Computed values

Within r2SCAN+rVV10, a single Ni adatom on Al(111) under 1.5% of biaxial tension is found to have an adatom–Al bond length (shortest) at the lowest-barrier diffusion transition state of 2.25 Å, a vertical distance above the clean surface's outermost atom at the saddle of the minimum-barrier hop of 1.46 Å, a q$_{Bader}$ at the saddle point of the easiest hop of -1.62 e and a size of the adatom's Hirshfeld spin moment at the activated state of the easiest hop of 0.00 Bohr magnetons.